- Hf5TaRu6 (space group Immm), neutral hafnium vacancy (site 3 of 3), 24 atoms per supercell, pure elements as reference: DFT-r2SCAN E_f 3.36 eV
- Sc3PtGa2Al3 (space group P-62m), neutral aluminum interstitial, 27 atoms per supercell, pure elements as reference: r²SCAN+SOC (remark: doubtful: it includes the strain energy of another functional's geometry) E_f 4.01 eV
- Ba8RhAu2Cu (space group P2/m), neutral barium vacancy (next to 2 Au and 1 Rh), 24 atoms per supercell, pure elements as reference: DFT-r2SCAN E_f 1.86 eV
- Cu4In3GaO8 (space group P2/m), neutral oxygen vacancy (site 2 of 4), 32 atoms per supercell, pure elements as reference: SevenNet-l3i5+D3(BJ) (machine-learned potential) E_f 4.00 eV
- Sc3In2AlN6 (space group Pm), neutral N vacancy (site 6 of 6), 48-atom cell, from the pure elements: r²SCAN+D3(BJ) E_f 2.56 eV
- Y3ScO6 (space group Cmc21), neutral antisite yttrium on the scandium sublattice, 40 atoms per supercell, pure elements as reference: DFT (LDA) (remark: doubtful: it includes the strain energy of another functional's geometry) E_f 0.23 eV
- InAl2NAs2 (space group I-4m2), neutral nitrogen vacancy, 30 atoms per supercell, pure elements as reference: DFT-PBEsol E_f 2.18 eV
- BaCoGa4 (space group Pmma), neutral Ga vacancy (7-fold site), 24-atom cell, from the pure elements: DFT-PBEsol E_f 1.47 eV
- Mg6YAg4 (space group P-6m2), neutral silver vacancy (9-fold site), 33 atoms per supercell, pure elements as reference: DFT (LDA) (remark: doubtful: it includes the strain energy of another functional's geometry) E_f 0.79 eV
- Nb4W3 (space group P1), neutral W vacancy (next to 9 Nb and 5 W), 35-atom cell, W-rich: SevenNet-l3i5 (machine-learned potential) E_f 2.56 eV
- Ca3NTe (space group Pm-3m), neutral calcium vacancy, 40 atoms per supercell, pure elements as reference: AM05 (remark: doubtful: it includes the strain energy of another functional's geometry) E_f 0.25 eV
- Ta4VGe3 (space group C2/c), neutral germanium vacancy (next to 2 Ge and 8 Ta), 32 atoms per supercell, pure elements as reference: DFT-HSE06 (remark: doubtful: it includes the strain energy of another functional's geometry) E_f 1.75 eV
- MnFeGa12 (space group Amm2), neutral Ga vacancy (next to 2 Fe and 9 Ga), 28-atom cell, from the pure elements: optB86b-vdW (remark: doubtful: it includes the strain energy of another functional's geometry) E_f 0.41 eV
- Ba2TiRuO6 (space group I4/mmm), neutral Ba vacancy, 30-atom cell, from the pure elements: DFT-r2SCAN E_f 6.96 eV
- Ga4P3As (space group R3m), neutral antisite phosphorus on the arsenic sublattice (site 1 of 2), 48 atoms per supercell, pure elements as reference: DFT-r2SCAN E_f -0.20 eV
- K3NaP2O6F2 (space group P-3m1), neutral interstitial lithium, 28 atoms per supercell, pure elements as reference: r²SCAN+D3(BJ) E_f 2.12 eV